formula  system  theory  remark  vacancy-mechanism activation energy referenced to Ti self-diffusion, ΔE<sub>m</sub> − E<sub>b</sub> with E<sub>b</sub> positive for attraction [eV]
Al on Ti's site in amorphous TiSi  mean over sites  r2SCAN  not checked against measurements; a learned potential made the glass; only 2 sites gave a value; sites were chosen for an easy hop of the host's atom  -0.44